Q: What does PBE give for Hf2Ta3NbC6 (space group Cm)?
A: The formation energy is -0.8 eV/atom.

Q: What does BLYP give for SnC3 (space group P-4m2)?
A: The elastic Debye temperature is 600.5 K.

Q: What does SevenNet-l3i5 (machine-learned potential) give for hexagonal CuNi5Ru (space group P-6m2, no. 187)?
A: The formation energy is 0.1 eV/atom.

Task: estimate the LDA result for a two-dimensional (2D) nanosheet of GaTe.
Answer: calculated band gap 1.5 eV

Q: What does SevenNet-l3i5+D3(BJ) (machine-learned potential) give for Li2TaNbO6 (space group R3) (-1% biaxial strain in the (0001) plane)?
A: The volume is 11 Å³/atom.

Q: What does B3LYP give for monoclinic SnGeSi (space group Cm, no. 8)?
A: The calculated band gap is 0.9 eV.

Task: estimate the rev-vdW-DF2 result for monoclinic Pd2Se3S (space group P2_1, no. 4) ((001) biaxial strain, ε = -0.75%) (remark: doubtful).
Answer: density of states within about 0.4 eV of the Fermi level 0.222 states/eV per atom and energy relative to the unstrained cell 0.918 meV/atom

Task: estimate the PET-OMAD-S (machine-learned potential) result for Ba2SnTiO6 (space group Amm2) (+0.5% uniaxial strain along [001]).
Answer: energy relative to the unstrained cell 0.204 meV/atom and uniaxial stress, positive in tension 0.949 GPa

Task: estimate the r2SCAN result for monoclinic GeSi3O8 (space group C2, no. 5) ((001) biaxial strain, ε = +1%).
Answer: volume 15 Å³/atom

Task: estimate the PBE result for orthorhombic AlIn3Sb3As (space group Pmmm, no. 47) (+1.6% [100] uniaxial strain, lateral dimensions fixed).
Answer: density of states within about 0.2 eV of the Fermi level 0.550 states/eV per atom, energy relative to the unstrained cell 1.467 meV/atom and uniaxial stress, positive in tension 1.236 GPa

Q: What does PET-OMat-S (machine-learned potential) give for tetragonal BaK2GeO4 (space group I-4, no. 82) (12 GPa)?
A: The volume is 16 Å³/atom.

Q: What does PBE give for a two-dimensional (2D) nanosheet of ZrSe2 (uniaxial strain εxx = -1.2%, x ∥ shortest lattice vector) (remark: without LO-TO splitting)?
A: The highest zone-center phonon is 252 cm-1.

Task: estimate the PBEsol result for TiMnN (space group I-4m2) (remark: doubtful: it includes the strain energy of another functional's geometry).
Answer: formation energy -1.0 eV/atom

Q: What does PBE give for orthorhombic TiZrBa2O6 (space group Amm2, no. 38)?
A: The formation energy is -3.2 eV/atom.

Task: estimate the LDA result for trigonal ZrSi5C6 (space group P3m1, no. 156).
Answer: electron effective mass 0.76 m_e

Q: What does rVV10 give for trigonal SnNbSe3Te (space group P3m1, no. 156)?
A: The volume is 26 Å³/atom.